Task: estimate the DFT (r2SCAN) result for orthorhombic Mn3Sn2 [Pnma] ((001) plane strained biaxially by -1.5%).
Answer: net magnetic moment μ 1.84 μB per atom

Q: What does DFT (r2SCAN) give for NaK3ZrSe2S2 [Cmm2]?
A: The electron band mass is 0.79 m0.

Task: estimate the rMS-RPBEl result for orthorhombic GaAl5SbAs5 [Pmm2] (applied [100]–[010] shear of +3%).
Answer: orientationally averaged effective hole mass (harmonic average) 0.256 m0, strain energy Es 2.060 meV atom⁻¹ and shear stress 0.889 GPa

Q: What does v2-sregTM give for hexagonal Y3Rh2ZnIn3 [P-62m]?
A: The density of states within about 0.2 eV of the Fermi energy is 0.617 states/eV per atom.

Task: estimate the DFT (r2SCAN) result for monoclinic Ru2As3N [Pm].
Answer: average nearest-neighbor distance at the 4-coordinate N site 2.169 angstrom

Q: What does hybrid DFT (HSE06) give for trigonal Ba3SrTaNbO9 [P3m1] ((0001) plane strained biaxially by +1%)?
A: The relative change in the (0001) interplanar spacing is -1.217 %.

Q: What does DFT (r2SCAN) give for tetragonal GdAgOSe [P4/nmm]?
A: The volume per atom is 18.6 Å³ per atom.

Q: What does DFT (r2SCAN) give for tetragonal Ag2MgSiO4 [I-4] (at p = 6 GPa)?
A: The theoretical band-gap energy is 1.18 eV.

Q: What does PET-OMat-S (machine-learned potential) give for Ru2Ni3 [Immm]?
A: The ΔEf is 0.11 eV atom⁻¹.

Q: What does HSE06+BSE give for monoclinic Rb3NbCO8 [Cm]?
A: The exciton binding energy (lowest direct state) is 3.732 eV.

Q: What does DFT (r2SCAN) give for monoclinic Ru3OsTe4Se4 [C2/m] (uniaxial [100] strain of -0.75%)?
A: The distance from osmium to the furthest atom in its first coordination sphere is 2.606 angstrom and the mean transverse strain ε_trans is 0.193 %.

Task: estimate the r²SCAN+rVV10 result for trigonal ZrSeTe [P3m1] ((0001) plane strained biaxially by -2.4%).
Answer: volume per atom 27.3 Å³ per atom

Task: estimate the N12 result for tetragonal LiBa2CuO4 [P4/mmm] (same cell size and shape as LiSr2CuO4).
Answer: elastic tensor component C44 84.64 GPa, νH 0.316, longitudinal wave speed cL in a polycrystal 6.225 km s⁻¹, S-wave velocity of the polycrystalline material 3.228 km s⁻¹ and ΘD (elastic) 458.4 K

Q: What does DFT (r2SCAN) give for tetragonal titanium(IV) selenide [P42/mnm]?
A: The theoretical density is 5.009 g cm⁻³, the mean nearest-neighbour distance is 2.492 angstrom, the lattice parameter a is 6.182 angstrom, the unit-cell edge length c is 3.571 angstrom and the average nearest-neighbor distance at the 3-coordinate Se site is 2.539 angstrom.
In the lab, TiSe2 (hexagonal, P-3m1) shows a density of 5.26 g/cm³.

Task: estimate the LAK result for tetragonal Sr2ScO3F [P4/nmm] (remark: doubtful: it includes the strain energy of another functional's geometry).
Answer: ΔEf -3.61 eV atom⁻¹

Task: estimate the MACE-MPA-0 (machine-learned potential) result for orthorhombic ditantalum pentoxide [Cmmm] (applied [001]–[100] shear of +3.6%).
Answer: strain energy Es 3.958 meV atom⁻¹ and shear stress 2.476 GPa

Task: estimate the PET-OMat-S (machine-learned potential) result for tetragonal TiPtGe [P42/mmc].
Answer: volume per atom 18.3 Å³ per atom

Task: estimate the HSEsol result for orthorhombic CaIrPb2 [Cmcm] ((001) plane strained biaxially by +2%).
Answer: volume per atom 23.7 Å³ per atom

Q: What does r²SCAN-L give for tetragonal YCo2Sb2 [I4/mmm] (remark: doubtful: it includes the strain energy of another functional's geometry)?
A: The ΔEf is -0.42 eV atom⁻¹.

Q: What does GLLB-SC give for PbHgSe2 [Pmc21] (remark: doubtful)?
A: The electron band mass is 0.54 m0.

Q: What does DFT (r2SCAN) give for monoclinic Ta3Zr2Fe2 [C2/m] ((001) plane strained biaxially by +1.2%)?
A: The lattice parameter a is 10.68 angstrom, the unit-cell edge length b is 3.169 angstrom, the unit-cell edge length c is 7.757 angstrom, the theoretical density is 11.32 g cm⁻³, the mean nearest-neighbour distance is 2.499 angstrom and the minimum first-shell coordination distance d_min of Zr is 2.668 angstrom.

Task: estimate the mBEEF result for tetragonal MgLa2CoCu [P4/mmm].
Answer: volume per atom 25.5 Å³ per atom

Task: estimate the DFT (r2SCAN) result for trigonal Hf2Ni4ZnAl [P-3m1].
Answer: ΔEf -0.54 eV atom⁻¹

Q: What does DD-r²SCANH give for trigonal CaTiN2 [P3m1]?
A: The theoretical band-gap energy is 2.60 eV.